formula, functional, result
cyclic surface species [CH(SiCl3)CHCHCHCH] on the Si termination of CoSi2(111), rev-vdW-DF2, "shortest C-Si distance (adsorbate C, surface Si) 2.20 Å; longest chlorine-silicon bond length in the adsorbate 2.05 Å; Si–C bond length in the adsorbate 1.89 Å; r_max(C–C), adsorbate-internal bonds 1.52 Å"
cyclo[C(CH3)CH2CH2CH2CH2] adsorbed on Si-terminated ZrSi2(021) (axes c < a < b), rev-vdW-DF2, "shortest C-Si distance (adsorbate C, surface Si) 1.95 Å; r_max(C–C), adsorbate-internal bonds 1.55 Å"